| crystal | space group | case | functional | remark | result |
|---|---|---|---|---|---|
| a-InGaO (In:Ga = 1:2) | - | Ga atom (bonded to 5 O at 1.90 to 1.99 Å), defect-free, quenched sample 6 | r2SCAN | such values missed their lab check; a learned potential made the glass | C_Q(⁷¹Ga) 19.0 MHz; EFG asymmetry parameter η 0.09 |
| zinc-blende CdTe | F-43m | Au substitutional on Cd (Au_Cd), net spin 1 μB at charge 0 and 0 μB at charge -1 | r2SCAN | such values missed their lab check | energy released on relaxing charge state 0 from the equilibrium geometry of charge state -1 to its own 0.09 eV; Huang–Rhys factor for lattice relaxation after the charge-state change -1 → 0, evaluated in charge state 0 9.7; effective mode energy in charge state 0, one-dimensional 0/-1 configuration coordinate 6 meV; energy released on relaxing charge state -1 from the equilibrium geometry of charge state 0 to its own 0.10 eV; Huang–Rhys factor for lattice relaxation after the charge-state change 0 → -1, evaluated in charge state -1 11; effective mode energy in charge state -1, one-dimensional 0/-1 configuration coordinate 7 meV |
| indium gallium zinc oxide (InGaZnO4) | P2/m | Al substitutional on Zn neighboring the In vacancy (Al_Zn–V_In), with its cations ordered, on the In site with 6 O neighbours at a mean 2.19 Å, net spin 2 μB at charge 0 and 1 μB at charge -1 | HISS | one charge is never the lowest (negative U); the same atoms are lower as another defect; the spin is unsure; such values missed their lab check | energy released on relaxing charge state 0 from the equilibrium geometry of charge state -1 to its own 1.45 eV; Huang–Rhys factor for lattice relaxation after the charge-state change -1 → 0, evaluated in charge state 0 49; effective mode energy in charge state 0, one-dimensional 0/-1 configuration coordinate 27 meV; energy released on relaxing charge state -1 from the equilibrium geometry of charge state 0 to its own 1.55 eV; Huang–Rhys factor for lattice relaxation after the charge-state change 0 → -1, evaluated in charge state -1 45; effective mode energy in charge state -1, one-dimensional 0/-1 configuration coordinate 31 meV |
| ZrSiO4 | I4_1/amd | F substitutional on O neighboring the Zr vacancy (F_O–V_Zr), charge -3, atom: Si with 3 O at 1.60 Å and 1 F at 1.62 Å, 1.6 Å from the defect | r2SCAN ΔSCF | such values missed their lab check; the frozen core may make Si's shifts 10 to 20% too large | ΔE_B(Si 2p) relative to the perfect crystal 0.07 eV; Si 2p initial-state CLS vs. defect-free bulk -0.08 eV; screening contribution to the Si 2p binding-energy shift with respect to the pristine crystal 0.15 eV |
| Si diffusion along the fcc-Ir (001) Σ5 twist grain boundary | - | - | r2SCAN | this method missed its lab check | migration energy of the substitutional silicon–iridium vacancy complex along [310] 1.22 eV; migration energy of the substitutional silicon–iridium vacancy complex along [-130] 1.22 eV |
| one Al adatom on monolayer WS2 stretched biaxially by 3% | - | - | r2SCAN+rVV10 in VASP | this method missed its lab check on barriers; the program warned about an electronic state; may depend on the cell and k-mesh | surface migration energy by the hopping mechanism, easiest direction 0.281 eV |
| gas-phase abstraction Ru(EtCp)(dmpd) + F → Ru(cyclo[C(CHCH3)CHCHCHCH])(dmpd) + HF | - | dmpd: 2,4-dimethylpentadienyl | transition-state theory with Eckart tunneling on r2SCAN-D4//ωB97X-D3(BJ) | not checked against measurements; in ωB97M-V at 300 °C it's limited by collisions, so only an upper bound; overstated, as the saddle lies below the reactants | log10 of the bimolecular rate constant in cm³/(molecule·s) at 100 °C (high-pressure limit) -9.3; log10 of the bimolecular rate constant in cm³/(molecule·s) at 200 °C (high-pressure limit) -9.2; log10 of the bimolecular rate constant in cm³/(molecule·s) at 300 °C (high-pressure limit) -9.2; log10 of the bimolecular rate constant in cm³/(molecule·s) at 400 °C (high-pressure limit) -9.2 |
| amorphous In-Zn oxide (In:Zn = 2:1) | - | O atom (of a hydroxyl; neighbours In at 2.22 Å (which has 5 O), In at 2.30 Å (5 O), In at 2.44 Å (6 O); H at 0.975 Å; 0.98 Å from the defect) at two interstitial H from a split H2 (charge 0; as one H on metal and a hydroxyl; the metals nearest to either H are Zn at 1.7 Å, In at 2.1 Å, In at 2.6 Å, In at 2.8 Å and In at 2.9 Å) | HSE06 on r2SCAN geometries | such values missed their lab check; a learned potential made the glass | ¹⁷O quadrupolar coupling constant C_Q -5.20 MHz; EFG asymmetry parameter η 0.40 |
| glassy Ga2O3 | - | Ga atom (bonded to 4 O; 3.85 Å from the defect) at interstitial H (charge -1; as a hydroxyl; nearest metals Ga at 2.4 Å, Ga at 2.4 Å, Ga at 2.6 Å, Ga at 2.6 Å and Ga at 2.6 Å) | LAK on r2SCAN geometries | such values missed their lab check; a learned potential made the glass; metals trap two of the electrons; includes a lasting rearrangement of the glass | C_Q(⁷¹Ga) -19.1 MHz |
| S-covered Mo(211) at a coverage of 4.1 S atoms/nm², starting from the clean surface | - | reaction H2S(g) → S(surface) + H2(g), 0.97 nm² cell | r2SCAN+rVV10 | this method missed its lab check; r2SCAN+rVV10's magnetism here may be an artefact | mean ΔE_rxn from zero up to this coverage -3.01 eV |
| a shorted capacitor of tetragonal (P4mm) PbTiO3 (001) between Au(001) electrodes | - | 16 cation planes thick, ending in TiO2 below and PbO above, fcc Au strained to fit the film, abrupt single-domain model, polarized toward the top interface, reached by spontaneous reversal from the opposite polarity, at the interface that the polarization points toward | r2SCAN+rVV10 | not checked against measurements; the electrode is strained by up to 5.7%; the film reconstructed here | film–electrode spacing, measured from the outermost cations to the first electrode plane 2.76 Å; out-of-plane buckling of the electrode's atomic layer adjacent to the film 0.08 Å; net charge of the nearer electrode half by Bader partitioning, normalised to interface area -1.87 e/nm²; average net charge on the film's outermost oxygen atoms from Bader analysis -1.17 e; signed distance from the film's outermost cation plane to its outermost oxygen atom (outward positive) -0.40 Å |
| F_O in amorphous In-Zn oxide (In:Zn = 1:2) | - | at an O site originally bonded to Zn at 1.95 Å, In at 2.15 Å, In at 2.23 Å, Zn at 2.46 Å, In at 2.48 Å, Fermi level at the conduction band minimum, against ½F2 and ½O2 | HSE06 | a learned potential made the glass; not checked against measurements; one site in one model | formation energy in charge state +1 -1.87 eV |
| 4H-SiC | - | Al substitutional on Si neighboring a Ge substitutional on Si (Al_Si–Ge_Si), 4H polytype, charge 0, spin 1/2, on the hexagonal site of Si and the hexagonal site of Si, about C1 symmetry, nucleus: Ge with 4 C at 1.95 to 1.98 Å, part of the defect, 4.84 Å from the atom with the most spin | HSE06 | probably depends on the cell's size | ⁷³Ge quadrupolar coupling constant -15.2 MHz; EFG asymmetry parameter η 0.17; site spin magnetisation (Voronoi-cell integration) 0.009 electrons; s-projected spin magnetization within the atom's PAW sphere -0.003 electrons; site-projected net spin of p character (PAW sphere) 0.011 electrons; N_d↑ − N_d↓ in the atom's PAW sphere 0.006 electrons |
| a shorted capacitor of polar (Pca21) Hf0.5Zr0.5O2 (001) between W(110) electrodes | - | 8 cation planes thick, ordered alloy, bcc W strained to fit the film, single domain, polarization counted from cubic fluorite, with Si in place of all the outermost cations at its top interface | TASK on r2SCAN+rVV10 geometries | not checked against measurements; an interface reacted; such voltages were far off in lab checks, mostly with the wrong sign | internal bias voltage at zero displacement field (top minus bottom electron barrier height) -0.19 V |
| P transport along the coincidence interface of Rh(111) with α-Al2O3(0001), Al-terminated | - | matched at 3:1 surface cells, rotated by 30°, Al2O3 strained by -2.2% and -2.2% | r2SCAN | this method missed its lab check; an idealized interface; the cell's two interfaces act on each other across the thin layer | migration energy of the substitutional phosphorus–rhodium vacancy complex along [-101] 0.81 eV; migration energy of the substitutional phosphorus–rhodium vacancy complex along [1-21] 0.81 eV; migration activation energy E_m of interstitial(cy) P parallel to [-101] 0.95 eV; migration activation energy E_m of interstitial(cy) P parallel to [1-21] 0.95 eV |
| zircon-type HfSiO4 | - | Al substitutional on Si neighboring a P substitutional on Si (Al_Si–P_Si), charge +1, spin 1/2, about Cs symmetry | r2SCAN on HSE06 geometries | - | total spin-up minus spin-down population of the Al atoms -0.01 electrons; total spin-up minus spin-down population of the Hf atoms -0.03 electrons; total spin-up minus spin-down population of the O atoms 1.04 electrons; total spin-up minus spin-down population of the P atoms 0.00 electrons; total spin-up minus spin-down population of the Si atoms 0.00 electrons |
| HNMe2 adsorbed on bare anatase TiO2(001) | - | coverage 0.78 per nm², intact | r2SCAN+rVV10 | the real surface's reconstruction is left out; the surface is metastable, as it has a lower form; a bond of the surface opens | energy cost of deforming the surface to its adsorbed geometry 0.63 eV; adsorbate deformation energy 0.10 eV; E_int between the deformed adsorbate and surface -2.80 eV; nonlocal dispersion contribution to the adsorption energy -0.24 eV |
| cubic In2O3 | - | Si substitutional on In neighboring a Zn substitutional on In (Si_In–Zn_In), charge +1, spin 1/2, on the In site with 6 O at a mean 2.19 Å and the In site with 6 O at a mean 2.19 Å, about C1 symmetry, nucleus: In with 5 O at 2.09 to 2.19 Å, 4.31 Å from the atom with the most spin | r2SCAN on HSE06 geometries | a lower, rearranged state exists | quadrupolar coupling constant C_Q of ¹¹⁵In 267 MHz; site spin magnetisation (Voronoi-cell integration) -0.001 electrons |
| H-containing C_Si complex near the SiO2/4H-SiC(11-20) interface | - | 2.3 Å into the 4H-SiC from interface 1 | HSE06 | one site in one model; this method missed its lab check | isotropic C-13 hyperfine coupling of the atom with the largest spin density, charge state 0 99.5 MHz |
| MoF6* dissociation to MoF5* + F* on the (110) face of Si-terminated Mo3Si carrying 3.0 N(CH3)2 per nm² | - | 1.35 nm² cell | rev-vdW-DF2 | the layer rearranges into a higher form than its reference, and a lower one may exist | breaking Mo-F bond distance at the TS 2.48 Å; magnitude of the TS imaginary frequency with the slab atoms held fixed 140 1/cm; Bader charge on the adsorbate in the transition state (net) -2.11 e; ZPE correction to E_a,fwd 0.01 eV |
| amorphous InGaZnO_x (In/Ga/Zn molar ratio 1/3/6) | - | O atom (bonded to 1 Ga and 2 Zn at 1.86 to 1.89 Å), defect-free, quenched sample 8 | r2SCAN | such values missed their lab check; a learned potential made the glass | ¹⁷O quadrupolar coupling constant C_Q 4.89 MHz; EFG asymmetry parameter η 0.15 |
| Mo3Al intermetallic | Pm-3n | vacancy-mediated migration of Li, on Mo's site, paired with a vacancy of Mo | r2SCAN | not checked against measurements; an upper bound; activation energies built on it missed their lab check | migration energy along [010] 3.41 eV; E_m (3D), upper bound 3.58 eV; energy of the highest solute–vacancy exchange transition state above the lowest-energy solute–vacancy pair 1.74 eV |
| the aqueous cleavage of the Si-N bond of Si(NHSiH3)3-NH2 (a cluster model of silicon nitride) by HO2⁻ (keeping its O-O bond) | - | 3 further explicit waters, etchant at 1 mol/L, associative path | ωB97M-V/SMD//B3LYP-D4 | this method missed its lab check; ωB97M-V's Si-N barriers are far below those from measured etch rates | electronic part (gas phase) of the Gibbs activation barrier at 25 °C -103.3 kJ mol⁻¹; zero-point vibrational energy (ZPVE) contribution to the Gibbs energy of activation at 25 °C 9.7 kJ mol⁻¹; thermal correction to ΔH‡ at 25 °C (ZPE not included) -5.7 kJ mol⁻¹; entropy term (-TΔS) of the free energy barrier at 25 °C 67.6 kJ mol⁻¹ |
| SiHI2 adsorbed on Si-terminated IrSi(011) (axes b < a < c) precovered with 4.4 PF3 per nm² | - | 1.57 nm² cell | rev-vdW-DF2 | an adsorbed state may be short-lived | adsorbate net charge from Bader charge analysis 0.10 e; adsorption-induced work function change -0.07 eV; maximum harmonic vibrational wavenumber of the adsorbate 2212 1/cm |
| first transition state for cleavage of the Al–O bond in the Al2O3 cluster model AlCl2(H2O)-OAl(OH)2(H2O) by HF2⁻ in aqueous solution | - | 3 further explicit waters, etchant at 1 mol/L, a path on which the metal first binds the new group; at this point: Al-F forms and H transfer | ωB97M-V/SMD//B3LYP-D4 | - | Wiberg bond order between the central Al and the leaving O 0.37; IAO charge on the central Al atom 1.22 e; intrinsic atomic orbital (IAO) charge of the departing oxygen -0.89 e; Wiberg bond order of the Al–F bond being formed 0.12 |
| hydroxylated m-HfO2(-111) with terminal and bridging OH coverages of 2.3 and 2.3 nm⁻² | - | Ti atom (bonded to 4 I, and to O of the surface) of intact adsorbed TiI4, coverage 0.76 per nm² | HSE06 ΔSCF on r2SCAN+rVV10 geometries | its lab check passed, but had no case like this; its calibration, in a metal, may not carry over; a bond of the surface opens; less sure, as electrons probably drifted into a level that the hole pulls down; less sure for a transition metal in a compound | BE(Ti 2p3/2) relative to E_vac of the surface prior to adsorption (single-line experimental calibration) 462.25 eV |
| Cl adsorbed on clean In0.5Ga0.5As(110), coverage 5.5 nm⁻² | - | removal of one surface atom as AsCl3(g), 1.46 nm² cell | RPBE//r2SCAN+rVV10 | not checked against measurements; a rebuilt layer, which a real surface needn't reach; an upper bound; the alloy is an ordered stand-in | energy required for removal at the least strongly held site found, any ligands being taken from the surface 2.20 eV |
| oxidative addition reaction RuCl4 + N2H4 → Ru(NH2)2Cl4 in the gas phase | - | - | PW6B95-D3(BJ)//ωB97X-D3(BJ) | the same calculation in ωB97M-V missed its lab check on activation energies; a ground state's spin is unsure; spin-contaminated | enthalpy of the transition state at 298 K relative to the separated reactants for step 2 of 2 on the triplet pathway 40.4 kJ mol⁻¹ |
| cassiterite (SnO2) | - | Co substitutional on Sn (Co_Sn), charge -1, spin 2, about D2h symmetry, nucleus: Co with 6 O at 2.01 to 2.04 Å, part of the defect and with the most spin | PBEsol on HSE06 geometries | not checked against measurements | cobalt-59 electric quadrupole coupling constant eQV_zz/h 184 MHz |
| isolated Cu_ad on Pt(111) (biaxial tension, ε = 3%) | - | - | r2SCAN+rVV10 | not checked against measurements; the slab's magnetism may be an artefact | surface migration energy by the hopping mechanism, easiest direction 0.207 eV |
| an In dangling bond (backed by two P and one O) near the interface of Al2O3 on In-terminated InP(001) | - | 0.5 Å into the InP from interface 1, the upper cation-terminated (001) face of InP against Al2O3, total charge 0, reaction: In-H → bare In + H on a nearby anion | RPBE | one path at one site in one model; not checked against measurements | energy barrier from the initial state to the transition state 0.87 eV; reverse barrier 0.37 eV; ΔE = E_final − E_initial 0.50 eV |
| first intermediate in the aqueous oxidation of the Si-Si bond of Si(OH)3-SiH2PH2 (a cluster model of phosphorus-doped silicon) by H2O2 | - | 3 further explicit waters, etchant at 1 mol/L, multistep oxidation; at this point: adduct | ωB97M-V/SMD//B3LYP-D4 | - | Si(central)–Si(leaving) Wiberg index 0.82; IAO charge on the central Si atom 1.52 e; intrinsic atomic orbital (IAO) charge of the departing silicon 0.27 e |